Simulation summary

- (112) Ni$_{2}$AcAs$_{2}$ surface (space group P4/nmm), non-spin-polarized: DFT (r2SCAN) surface energy 0.88 J/m²
- Zr2TiNi2 (space group Pnnm), (110) surface, no spin: DFT (r2SCAN) surface energy 1.90 J/m²
- GeSi (space group P-6m2), (20-21) surface: r2SCAN+rVV10 (remark: may be polar) surface energy 1.39 J/m²
- (001) IrZr$_{24}$O$_{47}$ surface (space group P1): DFT (r2SCAN) surface energy 1.24 J/m²
- Ge(CN2)2 (space group P-4n2), (221) surface: DFT (r2SCAN) surface energy 0.59 J/m²
- (321) Ga$_{12}$Mg$_{17}$ surface (space group I$\bar{4}$3m): DFT (r2SCAN) surface energy 0.71 J/m²
- (110) ThSiS$_{4}$ surface (space group I4$_{1}$/a): DFT (PBEsol) surface energy 0.42 J/m²
- (110) Cs$_{2}$SbOF$_{5}$ surface (space group Cm): r2SCAN+rVV10 surface energy 0.30 J/m²
- (10$\bar{2}$) Sn$_{5}$Cu$_{2}$Pt$_{3}$Hf$_{3}$Sc$_{2}$ surface (space group C2): DFT (r2SCAN) surface energy 1.79 J/m²
- Hf2TaW3 (space group P63/mmc), (10-13) surface: DFT (r2SCAN) surface energy 2.92 J/m²
- (1$\bar{1}$0) In$_{7}$Y$_{8}$SbO$_{24}$ surface (space group P$\bar{1}$): DFT (r2SCAN) surface energy 1.06 J/m²
- (110) MgSrCl$_{4}$ surface (space group I4$_{1}$/a): r2SCAN+rVV10 surface energy 0.41 J/m²
- (331) Ru$_{2}$WSc surface (space group Fm$\bar{3}$m): DFT (r2SCAN) surface energy 2.07 J/m²
- V2W2IrPt3 (space group I-4m2), (112) surface: DFT (r2SCAN) surface energy 2.90 J/m²
- InAlI3 (space group P21/c), (010) surface: DFT (r2SCAN) surface energy 0.06 J/m²
- (101) Zn$_{4}$Mg$_{11}$LiTe$_{16}$ surface (space group I$\bar{4}$2m): DFT (r2SCAN) surface energy 0.36 J/m²
- Ir2Te3Se3 (space group P21), (100) surface: r2SCAN+rVV10 surface energy 0.73 J/m²
- (211) Bi$_{4}$Ca$_{12}$K$_{3}$Se$_{3}$I$_{3}$Br$_{6}$ surface (space group Pm$\bar{3}$n): DFT (r2SCAN) surface energy 0.51 J/m²
- ZnMo2O7 (space group P21), (11-1) surface: DFT (r2SCAN) surface energy 0.29 J/m²
- Mg3In4 (space group R-3), (14-50) surface: r2SCAN+rVV10 surface energy 0.54 J/m²
- (11$\bar{2}$0) Tc$_{4}$Ti$_{2}$Sc surface (space group R$\bar{3}$m): DFT (r2SCAN) surface energy 2.51 J/m²
- Ta2MoN5 (space group Cmcm), (001) surface: r2SCAN+rVV10 surface energy 1.51 J/m²
- (103) chalcopyrite MgSiP$_{2}$ surface (space group I$\bar{4}$2d): DFT (r2SCAN) surface energy 1.03 J/m²
- ($\bar{1}$31) Mg$_{16}$Sb$_{8}$N$_{23}$F surface (space group P1): DFT (r2SCAN) (remark: may be polar) surface energy 1.57 J/m²